Computed values

We ran r²SCAN on r²SCAN+rVV10 geometries on the adsorbed product of the step N-H* + SiH(NMe2)3 → N-SiH(NMe2)2* + HNMe2 on β-Si3N4 (0001) with surface densities of 6.0 nm⁻² for NH2 and 6.0 nm⁻² for NH (at a coverage of 0.67/nm²) (remark: the product may have lower forms) and found that its change in the vacuum energy level from the adsorbate-free to the adsorbate-covered surface is 0.07 eV.
When adsorbed CH3C(CH)OH on the Si-terminated (011) surface of MnP-type RhSi (axis convention b < a < c) is calculated with optB88-vdW//rev-vdW-DF2 (remark: the same calculation in rev-vdW-DF2 missed its lab check), the ΔE_f (vs. CH4(g), H2O(g), H2(g)) is 2.46 eV.
We ran r²SCAN ΔSCF on r²SCAN+rVV10 geometries on an N atom (bonded to 2 C and Hf, and to Ga of the surface) of intact adsorbed Hf(NMe2)4 on amorphous InGaZnO4 with 6.9 OH per nm² (coverage 0.86 per nm²) (remark: its lab check passed, but had no case like this; one small patch, and a learned potential made the glass; the surface is metastable, as it has a lower form) and found that its N 1s core-level binding energy (CLBE, from the surface's pre-adsorption vacuum level, aligned to one measured peak) is 403.41 eV.
When the aqueous ligand substitution [TaO(OH)4(H2O)]⁻ + H2O2 → [Ta(O2)(OH)4(H2O)]⁻ + H2O (ligand, in any protonation state: peroxide) is calculated with ωB97M-V/SMD//B3LYP-D4 with 12 explicit outer waters (remark: not checked against measurements, and ωB97M-V/SMD's mean absolute error on binding constants is 1.8 log units), the log_10 K (25 °C) is 6.3 and the standard Gibbs free energy of reaction at 25 °C is -36.2 kJ/mol.
When wurtzite-type Al0.75Sc0.25N with gadolinium substituted on 8.33% of the cation sites (no applied stress, one quasirandom Al32Sc12Gd4N48 supercell, lowest-energy route found for polarity inversion of 48 f.u., path unconstrained) is calculated with DFT (r2SCAN) (remark: not checked against measurements), the ferroelectric switching barrier is 62.9 meV per formula unit.
When an N atom (bonded to 3 Si at 1.67 to 1.78 Å; 2.8 Å from the defect's centre; 6.5 Å into the amorphous Si3N4 from the interface) at an N vacancy (charge +1; 4.6 Å into the amorphous Si3N4 from the interface) in a stack of SiO2/Si3N4 is calculated with hybrid DFT (HSE06) (remark: one small model of the interface), the ground-state IAO charge of N is -1.19 e.
We ran HSE06 on r²SCAN+rVV10 geometries on silicon-doped Hf0.5Zr0.5O2, monoclinic P21/c polymorph, 6.25% cation-site doping (in-plane lattice fixed to the polar phase's (111) plane at -1% biaxial strain, most stable orientation of this phase, one Hf15Zr15Si2O64 special quasirandom structure) (remark: not checked against measurements; the monoclinic phase is strongly distorted) and found that its calculated band gap (counting any defect levels) is 5.77 eV.
We ran rev-vdW-DF2 on the reaction H2* + Cl* → HCl* + H* on Si-terminated C49-TiSi2(021) (axes a < c < b) (remark: not checked against measurements) and found that its reaction energy with each species adsorbed separately is 0.89 eV.
We ran DFT (r2SCAN) on polar orthorhombic HfO2 (space group 29) with cation-site La at 6.25% and compensating O vacancies on 1.56% of the O sublattice ((111) layer biaxially strained by +2%, one Hf30La2O63 quasirandom cell, no configurational averaging) (remark: not checked against measurements) and found that its lattice constant a is 5.328 Å, its b is 5.102 Å and its c is 5.137 Å.
We ran LDA on r²SCAN geometries on shear displacement of 1/6[11-2] across the (111) slip plane in cubic GaAs (#216) (twinning GSFE path, glide set, starting from a crystal with an intrinsic stacking fault on the adjacent plane) (remark: not checked against measurements) and found that its unstable stacking energy measured from the perfect lattice, with relaxation only perpendicular to the slip plane is 1387 mJ/m² and its GSFE at full slip relative to the perfect crystal, out-of-plane relaxation only is 46.5 mJ/m².
We ran ωB97X-D3(BJ) on gaseous MgMe⁻ (singlet, anion of: methylmagnesium) and found that its ZPE correction is 0.878 eV, its lowest vibrational frequency in the harmonic approximation is 365 cm^-1 and its max. harmonic vib. freq. is 3033 cm^-1.
We ran r²SCAN+rVV10 on Ir_2 adsorbed on 4H-SiC(0001) precovered with 1 ML of H (one atop each topmost Si) (energetically lowest form found, including reactive binding to the surface) (remark: this method missed its lab check; it reacts with the surface, and a lower structure may well be missing) and found that its binding energy per atom relative to isolated adatoms (positive = bound) is 0.55 eV, its formation energy per metal atom (reference: bulk metal) is 2.29 eV and its average binding energy per atom of the supported cluster, free-atom reference (positive = bound) is 5.29 eV.
When 2L MoSe2 (3R, AbA/BcB) (out-of-plane pressure of 0.5 GPa, stacking labeled bottom to top, anions in uppercase) is calculated with DFT (LDA) (remark: not checked against measurements), the vdW gap d_vdW (atomic plane to atomic plane) is 2.979 Å, the electrostatic potential difference (vacuum above minus vacuum below) is -77.4 mV, the ω_shear (rigid layers) is 21.8 cm^-1, the rigid-layer breathing mode frequency is 33.6 cm^-1, the splitting between the two highest valence bands at K is 87 meV and the electrostatic potential offset Δφ of the upper layer relative to the lower (averaged over atomic positions) is -72.9 mV.
We ran RPBE//rev-vdW-DF2 on CH2C(O)NC* dissociation into CH2CO* and CN* on Ni(111) and found that its transition-state energy relative to the adsorbed reactant is 0.46 eV.
We ran ωB97X-D3(BJ) on gaseous Al(iBu)3⁺ (doublet, cation of: triisobutylaluminium (TIBA)) and found that its ZPE correction is 9.940 eV.
We ran DD-PBE0 on HSE06 geometries on a nearest-neighbor H_{i}–N_{O} pair in monoclinic ZrO2 (charge +1, spin 1/2, on the O site with 3 Zr at a mean 2.09 Å, about C1 symmetry, nucleus: O with 3 Zr at 2.07 to 2.15 Å, 2.67 Å from the atom with the most spin) (remark: this charge is never the stable one) and found that its ¹⁷O Fermi contact term is -3.09 MHz, its anisotropic ¹⁷O hyperfine coupling constant b (A∥ = a + 2b) is -3.30 MHz, its ¹⁷O nuclear quadrupole coupling e²Qq/h is 0.87 MHz and its spin-up minus spin-down electron count in the atom's Voronoi cell is 0.017 electrons.
When a random distribution of P on the Si sublattice of tetragonal WSi2 (#139) (9% of Si sites, equivalent to 5.8 per 100 total lattice sites) is calculated with DFT (PBEsol), the root-mean-square displacement of atoms from their ideal lattice positions is 0.02 Å and the largest principal strain against the perfect crystal at equal volume (in any cell, uncertain by up to 2 points) is 0.1 %.
When the point defect Pd_{i} in alpha-Al2O3 (best-case growth conditions for incorporation, μ_Pd = 0 eV with the elemental standard state as zero) is calculated with r²SCAN with HSE06 band edges (remark: a lower state may be missing; the guest may have taken a host atom's site; an unsure finite-size correction; not checked against measurements), the formation energy at the VBM for charge state +4 is -2.73 eV and the formation energy at the VBM for charge state +3 is -0.94 eV.
When a Zn atom (bonded to 4 O; 3.84 Å from the defect) at interstitial H (charge -1; as a hydroxyl; nearest metals Zn at 2.4 Å, Zn at 2.5 Å, Ga at 2.5 Å, Ga at 2.8 Å and In at 3.2 Å) in amorphous In-Ga-Zn oxide (In:Ga:Zn = 1:1:4) is calculated with DFT (r2SCAN) (remark: not checked against measurements; a learned potential made the glass; it may ionize in a larger cell; metals trap two of the electrons, and in HSE06 such forms are almost never as stable as charge +1; includes a lasting rearrangement of the glass; without the cell's charged background, about 0.2 eV higher per unit of positive charge; with the core hole its sign may differ), the initial-state Zn 1s core-level shift (CLS) from the mean Zn binding energy in the defect-free film is 0.01 eV and the initial-state Zn 1s core-level shift (CLS) from the same atom's binding energy in the pristine structure is 0.06 eV.
We ran r²SCAN+rVV10 on a short-circuited Mo(110)/wurtzite Al0.75Sc0.25N(0001)/Mo(110) capacitor (8 cation layers thick, ordered alloy with zigzag minority-cation chains, bcc Mo strained to match the film, abrupt interfaces, single domain) (remark: this method missed its lab check; the electrode is strained by up to 6.3%; includes any change in the interface's bonding) and found that its electron barrier change ΔΦ_n upon polarization switching (away from the electrode minus toward it) is -0.81 eV, its thick-film-scaled ΔΦ_B for electrons (P away from electrode − P toward electrode) is -0.77 eV and its λ_eff is -0.029 Å.
We ran optB88-vdW//r²SCAN+rVV10 on the reaction Hf(NMe2)4 → Hf(NMe2)3* + NMe2* (Hf(NMe2)4 = tetrakis(dimethylamido)hafnium) at a full inhibitor layer of thiophene (bound by thiophene → C4H3S* + ½ H2; 4.7 per nm²), less one molecule per cell, on Cu (111), bare (1.48 nm² supercell) (remark: not checked against measurements; a surface atom is drawn up, over an unknown barrier; an unconfirmed saddle; the inhibitors move aside, over an unknown barrier) and found that its apparent barrier (transition state vs. separated reactants) is 0.90 eV and its barrier height measured from the adsorbed state is 1.92 eV.
We ran r²SCAN + Boltzmann transport on beta1-Cu3Al (remark: this method missed its lab check; the phonons aren't converged; the lattice has imaginary phonons at 295 K in one or more functionals) and found that its resistivity due to electron-phonon scattering at 295 K is 4.28 μΩ·cm, its resistivity due to electron-phonon scattering at 373 K is 5.49 μΩ·cm and its resistivity due to electron-phonon scattering at 673 K is 10.1 μΩ·cm.
When the Zr(OH)3-NHZr(OH)3 + HF2⁻ reaction in water (Zr–N cleavage, cluster model of an oxidized Zr nitride surface) (3 additional explicit H₂O, etchant at 1 mol L⁻¹, path starting with binding of the new group at the metal center) is calculated with LC-ωPBE-D3(BJ)/SMD//B3LYP-D4 (remark: this method missed its lab check; no saddle was found, so a constrained structure stands in for it; includes the metal's uptake of water; the metal may hold too few waters; forms with a further bridge, which can be much lower, were left out), the G_rel of the 3rd TS (Zr-N bond-breaking step, T = 25 °C, zero at isolated reactants) is -139.2 kJ/mol.
We ran DFT (r2SCAN) on the asymmetric 48.2° grain boundary (5 -7 1)/(-1 -1 1) (Σ15) in bcc W and found that its largest interstitial void radius (void center to nearest nucleus) is 2.29 Å.